{"formula": "α-cristobalite SiO2(101) with 4.9 single silanols per nm²", "case": "C atom (in C6H17HfN2O2; bonded to 3 H and C; one of 2 alike) of the adsorbed product of the step O-Hf(NEtMe)3* + H2O2 → O-Hf(NEtMe)2(OOH)* + HNEtMe (earlier: Hf(NEtMe)4 binds at O-H and loses NEtMe as HNEtMe), coverage 0.61 per nm²", "xc": "HSE06 ΔSCF on r2SCAN+rVV10 geometries", "remark": "its lab check passed, but had no case like this; the product may have lower forms", "C 1s core-level binding energy (CLBE, from the surface's pre-adsorption vacuum level, aligned to one measured peak) [eV]": 289.75}